Computed values

r2SCAN run on As (arsenic) [#10] finished: smallest principal plasma frequency = 0.43 eV, maximum directional plasma frequency ωp,max = 0.76 eV, root mean square Fermi velocity = 2.77 10⁵ m/s, ρ × λ = 381.2 10⁻¹⁶ Ω m², ρλ along the best axis = 288.1 10⁻¹⁶ Ω m², resistivity–mean free path product along the least favorable axis = 603.4 10⁻¹⁶ Ω m²
r2SCAN run on Y2Pt3Si [#7] finished: smallest principal plasma frequency = 1.76 eV, maximum directional plasma frequency ωp,max = 2.10 eV, root mean square Fermi velocity = 2.85 10⁵ m/s, ρ × λ = 40.4 10⁻¹⁶ Ω m², ρλ along the best axis = 34.7 10⁻¹⁶ Ω m², resistivity–mean free path product along the least favorable axis = 45.7 10⁻¹⁶ Ω m²
PBEsol run on CaFe2AsN [#63] finished: smallest principal plasma frequency = 2.42 eV, maximum directional plasma frequency ωp,max = 3.30 eV, root mean square Fermi velocity = 2.74 10⁵ m/s, ρ × λ = 15.6 10⁻¹⁶ Ω m², ρλ along the best axis = 12.9 10⁻¹⁶ Ω m², resistivity–mean free path product along the least favorable axis = 23.2 10⁻¹⁶ Ω m²
r2SCAN run on α-Sr2VO4 [#139] finished: smallest principal plasma frequency = 0.39 eV, maximum directional plasma frequency ωp,max = 2.71 eV, root mean square Fermi velocity = 3.14 10⁵ m/s, ρ × λ = 32.7 10⁻¹⁶ Ω m², ρλ along the best axis = 22.1 10⁻¹⁶ Ω m², resistivity–mean free path product along the least favorable axis = 740.4 10⁻¹⁶ Ω m²
r2SCAN run on Sc4Hf3Os5 [#123] finished: smallest principal plasma frequency = 1.65 eV, maximum directional plasma frequency ωp,max = 2.33 eV, root mean square Fermi velocity = 4.88 10⁵ m/s, ρ × λ = 58.7 10⁻¹⁶ Ω m², ρλ along the best axis = 49.5 10⁻¹⁶ Ω m², resistivity–mean free path product along the least favorable axis = 93.5 10⁻¹⁶ Ω m²
r2SCAN run on ThPtGe [#186] finished: smallest principal plasma frequency = 1.34 eV, maximum directional plasma frequency ωp,max = 1.94 eV, root mean square Fermi velocity = 3.54 10⁵ m/s, ρ × λ = 58.6 10⁻¹⁶ Ω m², ρλ along the best axis = 49.6 10⁻¹⁶ Ω m², resistivity–mean free path product along the least favorable axis = 92.2 10⁻¹⁶ Ω m²
r2SCAN run on Co3GeSi2 [#19] finished: smallest principal plasma frequency = 0.89 eV, maximum directional plasma frequency ωp,max = 0.89 eV, root mean square Fermi velocity = 1.41 10⁵ m/s, ρ × λ = 104.0 10⁻¹⁶ Ω m², ρλ along the best axis = 102.4 10⁻¹⁶ Ω m², resistivity–mean free path product along the least favorable axis = 106.5 10⁻¹⁶ Ω m²
r2SCAN+rVV10 run on La2RhI2 [#166] finished: smallest principal plasma frequency = 0.63 eV, maximum directional plasma frequency ωp,max = 2.67 eV, root mean square Fermi velocity = 3.26 10⁵ m/s, ρ × λ = 33.5 10⁻¹⁶ Ω m², ρλ along the best axis = 23.1 10⁻¹⁶ Ω m², resistivity–mean free path product along the least favorable axis = 338.5 10⁻¹⁶ Ω m²
r2SCAN run on Y4Rh7Ge6 [Im-3m] finished: smallest principal plasma frequency = 2.83 eV, maximum directional plasma frequency ωp,max = 2.83 eV, root mean square Fermi velocity = 3.13 10⁵ m/s, ρ × λ = 20.8 10⁻¹⁶ Ω m², ρλ along the best axis = 20.8 10⁻¹⁶ Ω m², resistivity–mean free path product along the least favorable axis = 20.8 10⁻¹⁶ Ω m²
r2SCAN run on TiRuAs [#62] finished: smallest principal plasma frequency = 2.25 eV, maximum directional plasma frequency ωp,max = 3.06 eV, root mean square Fermi velocity = 2.25 10⁵ m/s, ρ × λ = 17.5 10⁻¹⁶ Ω m², ρλ along the best axis = 13.3 10⁻¹⁶ Ω m², resistivity–mean free path product along the least favorable axis = 21.2 10⁻¹⁶ Ω m²
r2SCAN run on NbIn7S2 [#187] finished: smallest principal plasma frequency = 2.90 eV, maximum directional plasma frequency ωp,max = 6.99 eV, root mean square Fermi velocity = 10.01 10⁵ m/s, ρ × λ = 15.9 10⁻¹⁶ Ω m², ρλ along the best axis = 11.6 10⁻¹⁶ Ω m², resistivity–mean free path product along the least favorable axis = 64.5 10⁻¹⁶ Ω m²
r2SCAN run on LaTiO3 (lanthanum titanium trioxide) [#167] finished: smallest principal plasma frequency = 1.60 eV, maximum directional plasma frequency ωp,max = 1.74 eV, root mean square Fermi velocity = 1.69 10⁵ m/s, ρ × λ = 37.4 10⁻¹⁶ Ω m², ρλ along the best axis = 33.5 10⁻¹⁶ Ω m², resistivity–mean free path product along the least favorable axis = 39.7 10⁻¹⁶ Ω m²
r2SCAN run on Sm3PbN [#221] finished: smallest principal plasma frequency = 4.14 eV, maximum directional plasma frequency ωp,max = 4.14 eV, root mean square Fermi velocity = 5.17 10⁵ m/s, ρ × λ = 15.2 10⁻¹⁶ Ω m², ρλ along the best axis = 15.2 10⁻¹⁶ Ω m², resistivity–mean free path product along the least favorable axis = 15.2 10⁻¹⁶ Ω m²